We ran r²SCAN+rVV10 on Hf0.5Zr0.5O2:Ni (Pca2₁, 6.25% cation-site substitution, 3.12% of O sites vacant for charge balance) (zero pressure, one Hf15Zr15Ni2O62 SQS) (remark: not checked against measurements) and found that its a is 5.226 Å, its unit-cell parameter b is 5.039 Å and its unit-cell dimension along the c axis is 5.076 Å.
When w-GaN:Sc with Sc at 41.7% of cation sites ((0001) film, εxx = εyy = -3%, single SQS cell (Ga28Sc20N48)) is calculated with DFT-r2SCAN (remark: not checked against measurements), the a is 3.237 Å and the unit-cell dimension along the c axis is 5.374 Å.